Computed values

[DFT-PBEsol] TiV2Mo9 (space group Immm): near-Fermi-level density of states (DOS, window half-width ≈ 0.4 eV) = 0.599 states/eV per atom, Hill shear modulus = 99.91 GPa, modulus of elasticity (Hill average) = 265.0 GPa, maximum zone-centre vibrational frequency of the computational cell = 305.0 cm^-1, mixing energy relative to VMo3 and TiMo3 in the Fm-3m structure = -3.513 meV/atom, νH = 0.326
[DFT-PBEsol] La4Zn4As3P (space group Imm2): near-Fermi-level density of states (DOS, window half-width ≈ 0.4 eV) = 0.377 states/eV per atom, Hill shear modulus = 49.57 GPa, modulus of elasticity (Hill average) = 123.8 GPa, maximum zone-centre vibrational frequency of the computational cell = 308.6 cm^-1, mixing energy relative to LaZnAs and LaZnP in the P63/mmc structure = 3.598 meV/atom, νH = 0.248
[DFT (LDA)] TiVC (space group I-42d): near-Fermi-level density of states (DOS, window half-width ≈ 0.4 eV) = 0.552 states/eV per atom
[r2SCAN+SOC] Y3GeTe2 (space group C2/m): near-Fermi-level density of states (DOS, window half-width ≈ 0.4 eV) = 0.332 states/eV per atom